At the LAK on r2SCAN geometries level, an O atom (bonded to 3 Ga and 1 Zn; to 2 Ga and 1 Zn without the defect; 3.81 Å from the defect) at interstitial H (charge -1; as a hydroxyl; nearest metals Zn at 2.6 Å, Ga at 2.6 Å, Zn at 2.7 Å, Zn at 2.8 Å and Ga at 2.9 Å) in a-Ga-Zn-O (cation ratio Ga:Zn = 1:1) (remark: such values missed their lab check; a learned potential made the glass; metals trap two of the electrons) shows an oxygen-17 quadrupolar coupling C_Q of 1.53 MHz.
According to r²SCAN, an O atom (bonded to 1 In and 3 Zn; 2.96 Å from the defect) (the higher in coupling of 2 such) at an O vacancy (charge +2; the missing O was bonded to 2 In and 2 Zn; nearest metals Zn at 2.3 Å, Zn at 2.4 Å, In at 2.4 Å, In at 2.7 Å and Zn at 2.9 Å) in a-In-Zn-O (cation ratio In:Zn = 1:5) (remark: such values missed their lab check; a learned potential made the glass; the sign means little, as η is near 1) has an oxygen-17 quadrupolar coupling C_Q of -1.27 MHz and an electric field gradient asymmetry parameter of 0.92.
At the LAK on r2SCAN geometries level, ZnSe (F-43m) with As on 6.25% of the Se sites (1.4×10²¹ cm⁻³) (periodic array of neutral dopants, at the undoped r2SCAN lattice, no spin-orbit coupling) (remark: not checked against measurements) shows a Fermi level position below the VBM in a rigid-band model of the undoped host with the same number of holes of 0.220 eV and a rigid-band density of states at the Fermi level of the undoped host at the same hole concentration of 9.7e+21 per eV per cm³.
According to rev-vdW-DF2, the reaction CH3OH* → CH3* + OH* on Ru(0001) precovered with 1.3 dmbd per nm² (1.59 nm² cell, dmbd: 2,3-dimethylbutadiene) (remark: this method missed its lab check on clean surfaces' barriers; only an estimate, as no saddle converged; the clean surface's cell may differ in width) has a difference in gas-referenced transition-state energy between the covered and clean surfaces (covered − clean) of -0.34 eV.
At the optB88-vdW//rev-vdW-DF2 level, the reaction Si3H8* + Cl* → SiH3SiH2SiH2* + HCl* on Si-terminated tetragonal WSi2(112) precovered with 8.0 Cl per nm² (1.24 nm² cell) (remark: not checked against measurements; the surface itself rearranges; the layer rearranges into a lower form than its reference; the layer has a lower arrangement that the search missed; may include a further rebuilding of the surface) shows a reaction energy for separately adsorbed reactants and products of 1.02 eV.
At the r²SCAN level, an O atom (bonded to 3 In and 1 Ga; 3.17 Å from the defect) at an O vacancy (charge +2; the missing O was bonded to 1 In and 2 Ga; nearest metals In at 2.2 Å, Ga at 2.4 Å, Ga at 3.2 Å, In at 3.7 Å and Ga at 3.8 Å) in a-In–Ga–Zn–O with cation ratio In:Ga:Zn = 3:2:1 (remark: not checked against measurements; a learned potential made the glass; without the cell's charged background, about 0.2 eV higher per unit of positive charge; with the core hole its sign may differ) shows an initial-state oxygen 1s core-electron binding energy minus its mean value in the film without defects of 0.61 eV and an O 1s binding energy shift without final-state effects, relative to the same atom in the absence of the defect of 0.03 eV.
According to HSE06-D3(BJ)//r2SCAN+rVV10 with a ωB97M-V cluster correction, the etch step (*Si)3Si• + C2F6(g) → (*Si)3SiF + CF3(CF2)(g) (the dangling bond taking F from C2F6) on H-Si(111) surface with each top Si atom singly terminated (1.15 nm² cell) (remark: r2SCAN+rVV10 missed its lab check on barriers; semilocal DFT tends to lower or remove radicals' barriers) has a barrier height ΔE‡ above the adsorbed pre-reaction complex of 1.43 eV, a barrier height relative to the separated reactants of 1.28 eV, an E(TS) − E(adsorbed products) of 1.91 eV and a maximum energy increase from any state to any later state along the reaction path, counting desorption of 1.43 eV.
According to r²SCAN, Ti_Si–C_Si in β-N4Si3 (net spin 0 μB at charge 0 and 1 μB at charge -1, in a metastable form at charge -1) has a total mass-weighted distortion ΔQ (0/-1) of 1.16 amu^½ Å and a largest shift in atomic position between the relaxed 0 and -1 charge states of 0.12 angstrom.
At the ωB97M-V without VV10//ωB97X-D3(BJ) level, gaseous PdCl2(cod) (name: dichloro(1,5-cyclooctadiene)palladium) shows a net dipole moment of 9.41 D.
According to r2SCAN on PBEsol geometries, randomly distributed F_Si substitutional defects in nickel silicide NiSi2 [#225] (2.9 per 100 lattice sites, or 4% of the Si sites) (remark: many defects may have changed form on relaxing; not fully relaxed) has an approx. Ni share of PDOS(E_F) of 67 %, an approx. Si share of PDOS(E_F) of 32 % and an approx. F share of PDOS(E_F) of 1 %.
At the r2SCAN ΔSCF level, an In atom (neighbours O at 2.03, 2.10 and 2.14 Å; H at 1.74 Å; nearest metal Zn at 3.25 Å; 1.74 Å from the defect) at an O vacancy holding one H (charge -1; as H on metal; the missing O was bonded to 3 In; nearest metals In at 1.8 Å, In at 2.1 Å, In at 2.7 Å, In at 3.5 Å and In at 3.6 Å) in a-In-Zn-O (cation ratio In:Zn = 2:1) (remark: not checked against measurements; a learned potential made the glass; it may ionize in a larger cell; metals trap two of the electrons, and in HSE06 such forms are almost never as stable as charge +1; without the cell's charged background, about 0.2 eV higher per unit of positive charge) shows a core-electron binding energy shift ΔCEBE of In 3d from the In mean in the defect-free film of -0.11 eV.
At the rev-vdW-DF2 level, an ordered monolayer of the carboxylic acid C7H5F9O2 (R-COOH → RCOO* + ½ H2, R = 1H,1H,2H,2H-perfluorohexyl) on bare Ta(110) surface (2.61 molecules per nm², 1 per cell) (remark: this kind of calculation missed its lab check; such changes were mostly too negative; a carboxylate has bent over, and binds through its carbon too) shows a work function change upon coating of -0.50 eV.
According to rev-vdW-DF2, the reaction HI* → H* + I* on Al/Cu-terminated θ-CuAl2(101) (remark: the saddle is mainly another motion than the bond's breaking) has a r(I···H) of the scissile bond in the transition structure of 1.64 angstrom, an abs(ν_imag) at the TS, rigid slab of 110 1/cm, a net Bader charge of the adsorbate at the transition state of -0.01 e and a ZPE correction to the forward barrier of -0.01 eV.
At the HSE06 ΔSCF on r2SCAN+rVV10 geometries level, an N atom (bonded to H, C and Si; accepting an H bond from O, donating an H bond to O) of intact adsorbed SiH2(NHtBu)2 on dehydrated amorphous SiO2 surface exposing strained silicon atoms and bearing 1.4 free OH groups per square nanometer (coverage 0.69 per nm²) (remark: not checked against measurements; one small patch, and a learned potential made the glass; the surface is metastable, as it has a lower form) shows a core-level N 1s binding-energy shift (relative to N bonded to H, C and Si in gaseous SiH2(NHtBu)2) of 1.23 eV.
At the HSE06+rVV10 on r2SCAN+rVV10 geometries level, Re adatom on free-standing 1H-MoTe2 monolayer with a Mo monovacancy (remark: not checked against measurements; leaving the opening costs more) shows a barrier to cross the sheet from its most stable binding site of 6.87 eV.
According to ωB97M-V/C-PCM//B3LYP-D4, the aqueous oxidation of the Si-Sb bond of SiH2(OH)-SbH2 (a cluster model of antimony-doped silicon) by ClO⁻ (3 further explicit waters, etchant at 1 mol/L, a second alternative to the lowest path found, multistep oxidation) (remark: this method missed its lab check; only the oxidant's O transfer was searched, and its Cl transfer may be much faster) has a Gibbs free energy of activation ΔG‡ at 25 °C for the greatest climb from the reactants or any previously reached minimum of 33.0 kJ mol⁻¹.
At the HSE06 on r2SCAN+rVV10 geometries level, an unsupported 4-cation-layer (010) slab cleaved from ferroelectric o-HfO2 (Pca21) (polar axis c, with 2 × (O replaced by 2 F) on each face per 26 Å² cell) (remark: not checked against measurements; the bare film is only metastable; it may have no barrier to the lower form; only metastable) shows a reaction energy relative to the bare film per O replaced by 2 F, consuming HF and releasing H2O (negative if favorable) of -2.334 eV and an ionisation energy change ΔIE from the bare film (bulk band-edge reference, two-face average) of 1.13 eV.
According to G0W0@ωB97X-D3(BJ)//ωB97X-D3(BJ), gaseous BMe2(SiCl3) (name: dimethyl(trichlorosilyl)borane) has an ionisation energy of occupied level 7, counted from the highest, degenerate levels grouped of 14.1 eV, an ionisation energy of occupied level 8, counted from the highest, degenerate levels grouped of 14.6 eV, an ionisation energy of occupied level 9, counted from the highest, degenerate levels grouped of 14.9 eV, an ionisation energy of occupied level 10, counted from the highest, degenerate levels grouped of 15.3 eV, an ionisation energy of occupied level 11, counted from the highest, degenerate levels grouped of 15.8 eV and an ionisation energy of occupied level 12, counted from the highest, degenerate levels grouped of 17.9 eV.
At the r2SCAN+rVV10 level, wz-Zn0.67Mg0.33O with Ga and compensating vacancies on 8.33% and 4.17% of the cation lattice sites, respectively (stress-free, one quasi-random Zn26Mg16Ga4O48 cell) shows a volume per cation of 23.19 Å3, a c/a ratio of 1.569 and a mean wurtzite internal parameter u of 0.3952.
At the HSE06 level, near-interface C_O plus H in an a-Al2O3/a-InGaZnO4 stack (1.2 Å into the amorphous InGaZnO4 from interface 1) (remark: one site in one model; the passivant doesn't stay bonded at the defect; this method missed its lab check) shows an isotropic hyperfine constant a_iso for C-13 on the atom carrying the most spin, charge state +2 of 57.5 MHz.
According to HSE06 on r2SCAN geometries, an O atom (bonded to 3 In and 1 Ga; to 2 In and 1 Ga without the defect; 3.03 Å from the defect) at interstitial H (charge -1; as a hydroxyl; nearest metals In at 2.5 Å, In at 2.7 Å, In at 2.8 Å, In at 3.2 Å and In at 3.3 Å) in amorphous In-Ga-Zn oxide (In:Ga:Zn = 4:1:1) (remark: such values missed their lab check; a learned potential made the glass; metals trap two of the electrons, and in HSE06 such forms are almost never as stable as charge +1; includes a lasting rearrangement of the glass) has an oxygen-17 quadrupolar coupling C_Q of -1.62 MHz.
According to HSE06 + one-dimensional multiphonon theory, V_O–N_O in bixbyite In2O3 (net spin 1 μB at charge +2 and 0 μB at charge +1, in a metastable form at charge +1) (remark: one charge is never the lowest (negative U); depends on where the coupling is taken; such values missed their lab check badly, and real capture can be far faster) has an electron capture cross-section σ_n at 300 K via direct multiphonon emission, defect charge q = +2 before capture of 2.7e-14 cm², an electron capture cross-section σ_n at 150 K via direct multiphonon emission, defect charge q = +2 before capture of 3.6e-14 cm², an electron capture cross-section σ_n at 450 K via direct multiphonon emission, defect charge q = +2 before capture of 2.3e-14 cm², a direct multiphonon rate coefficient for electron capture at T = 300 K into the defect with initial charge q = +2 of 6.8e-07 cm³/s and an E_σ for electron capture near 300 K, initial charge state q = +2 of -0.01 eV.
At the r2SCAN+rVV10//rev-vdW-DF2 level, SiF3N(CH3)2 adsorbed on the NiSi (010) facet terminated by nickel and silicon (b axis shortest, c axis longest) (remark: the same calculation in rev-vdW-DF2 missed its lab check on binding energies) shows a harmonic ΔG_ads at 200 °C, 10 Pa of 0.57 eV, a harmonic ΔG_ads at 300 °C, 10 Pa of 0.84 eV and a harmonic ΔG_ads at 400 °C, 10 Pa of 1.11 eV.
At the r2SCAN with semicore states level, an O atom (bonded to 1 In and 2 Ga at 1.83 to 2.07 Å) in amorphous In-Ga oxide (In:Ga = 1:2) (defect-free, quenched sample 7) (remark: such values missed their lab check; a learned potential made the glass) shows an oxygen-17 quadrupolar coupling C_Q of 5.95 MHz.